formula	symmetry	system	method	remark	result
monoclinic Sc2Se2S	C2/m	scandium monovacancy, defect at 2d (0, 0.5, 0.5), synthesis conditions under which it forms most readily	r2SCAN with HSE06 band edges	further charges may be stable	formation energy at the VBM for charge state +1 2.45 eV; formation energy at the VBM for charge state 0 3.01 eV; formation energy at the VBM for charge state -1 3.06 eV; formation energy at the VBM for charge state -3 3.55 eV
MgSi2B12	Pnma	Mg vacancy, in the growth that favours it most	r2SCAN with HSE06 band edges	further charges may be stable	formation energy at the VBM for charge state -2 2.81 eV
monoclinic Mg6Se5S	C2/m	interstitial magnesium, at the chemical potential limit most favorable to the defect	r2SCAN with HSE06 band edges	further charges may be stable	formation energy at the VBM for charge state +2 -1.56 eV; formation energy at the VBM for charge state +1 1.04 eV
monoclinic CaZn3O4	Cm	substitutional erbium on the calcium site, at the chemical potential limit most favorable to the defect	r2SCAN with HSE06 band edges	-	formation energy at the VBM for charge state +1 -2.63 eV; formation energy at the VBM for charge state 0 0.35 eV